First-principles data

Within r2SCAN, Sn substituting for Ga in CuGaS2 [R-3m] (1 in 7) is found to have an energy of substitution of 0.48 eV.

Within MACE-MPA-0 (machine-learned potential), the point defect Bi_{Si} in SiO2 [#182] (1 of 12 replaced) is found to have an energy of substitution of 6.78 eV.

Within PET-OMat-S+D3(BJ) (machine-learned potential), P substituting for Se (site 3 of 3) in SnGeSSe3 [P3m1] (1 in 12) is found to have an energy of substitution of 1.40 eV.

Within SevenNet-l3i5 (machine-learned potential), the point defect Te_{I} in a sheet of HfNI (1 of 8 replaced) is found to have an energy of substitution of 1.10 eV.

Within PBEsol+D3, the point defect Al_{Ga} in GaP [#119] (+2.4% biaxial strain in the (001) plane, 1/16 doping) (remark: doubtful: it includes the strain energy of another functional's geometry) is found to have an energy of substitution of -0.35 eV.

Within PW91, the point defect Zr_{Hf} in Os2Hf Laves phase (1 of 12 replaced) (remark: doubtful: it includes the strain energy of another functional's geometry) is found to have an energy of substitution of 0.00 eV.

The point defect Cd_{Al} (site 1 of 2) in Al2InScO6 [#146] (1 of 8 replaced) was studied in PBEsol (remark: doubtful: it includes the strain energy of another functional's geometry), where its energy of substitution equals 7.52 eV.

Within SevenNet-l3i5 (machine-learned potential), the point defect In_{Cd} (site 1 of 3) in ZnCdSSe [#156] (1 of 9 replaced) is found to have an energy of substitution of 0.12 eV.

P substituting for Ge in GeSi4C [P3m1] (1 in 4) was studied in r2SCAN, where its energy of substitution equals 1.16 eV.

Within PBEsol, the point defect Ti_{Ga} in CuAu-I ordered GaInAs2 (1 of 8 replaced) (remark: doubtful) is found to have an energy of substitution of 0.47 eV.

Within PBEsol+D3, the point defect Sb_{Se} in trigonal Se [#152] (1 of 27 replaced) (remark: doubtful: it includes the strain energy of another functional's geometry) is found to have an energy of substitution of -0.18 eV.

Within PBE+D3(BJ), the point defect Br_{Se} (site 2 of 3) in Ga4Se3S [#156] (1 of 12 replaced) (remark: doubtful) is found to have an energy of substitution of 0.76 eV.